Calculated properties

## LaSbO4 (No. 88)
r2SCAN results
formation energy: -2.53 eV atom⁻¹

## FeBi2 (No. 58)
r2SCAN results
volume: 25.3 A^3/atom

## InNbO4 (No. 18)
GW (G0W0@r2SCAN) results
calculated lowest direct bandgap: 3.700 eV

## Ti2V (No. 63)
MACE-MPA-0 (machine-learned potential) results
remark: without LO-TO splitting
highest-frequency Γ mode without LO–TO splitting: 219 cm^-1

## Fr6O2IBr (P-6m2)
HLE17 results
remark: doubtful
hole effective mass (harmonic mean over directions): 4.163 m0

## Sr2AuSb (No. 38)
TPSS results
volume: 32.3 A^3/atom

## In4Se5S (No. 8), +2.4% [010] uniaxial strain
rVV10 results
total energy per atom referenced to zero strain: 3.313 meV/atom
uniaxial tensile stress (negative in compression): 1.635 GPa

## LaIrH6 (R-3m)
PBEsol results
static dielectric constant κ: 27.5

## ceria (CeO2) (No. 225), +2.4% [110] uniaxial strain
PET-OMat-S (machine-learned potential) results
total energy per atom referenced to zero strain: 3.508 meV/atom
uniaxial tensile stress (negative in compression): 3.350 GPa

## Co3Si2 (No. 166), in the unit cell of Co3Ge2
PBEsol+DMFT results
highest long-lived on-site d-electron moment in the paramagnetic (PM) phase: 0.347 μB
largest equal-time local magnetic moment of any d shell: 1.435 μB
quasiparticle mass enhancement: 1.641

## Sr2PtAuZn2Si4 (No. 21)
vdW-DF results
formation energy: -0.51 eV atom⁻¹

## InAlGaAs2P (No. 8)
LAK results
hole effective mass (harmonic mean over directions): 0.242 m0